First-principles data

According to r2SCAN+D3(BJ), a neutral S vacancy (VS) in mercury(I) sulfate (space group P2/c) (simulation box of 28 atoms) has a largest atomic shift in the host crystal of 1.445 Å.
According to PBEsol, a neutral native O interstitial (Oᵢ) in Ti₃VO₈ (space group Immm) (simulation box of 36 atoms) has a largest atomic shift in the host crystal of 0.486 Å.
At the r2SCAN level, a neutral Sb interstitial in GaAl3AsSb3 (space group Amm2) (32-atom cell) shows a largest atomic shift in the host crystal of 1.268 Å.
According to PBEsol, a neutral Zn vacancy in K2ZnBr4 (space group P21/m) (28-atom cell) has a largest atomic shift in the host crystal of 1.777 Å.
According to r2SCAN, a neutral Te interstitial in BaFeTeO6 (space group P312) (27-atom cell) has a largest atomic shift in the host crystal of 0.418 Å.
At the r2SCAN level, a neutral Si interstitial in La6SiP2S3 (space group C2/m) (36-atom cell) shows a largest atomic shift in the host crystal of 0.545 Å.
At the r2SCAN level, a neutral native Li interstitial (Liᵢ) in KLi₂As (space group R3̄m) (simulation box of 52 atoms) shows a largest atomic shift in the host crystal of 0.718 Å.
At the r2SCAN level, a neutral Te interstitial in HgZn3Te4 (space group Pmm2) (32-atom cell) shows a largest atomic shift in the host crystal of 1.535 Å.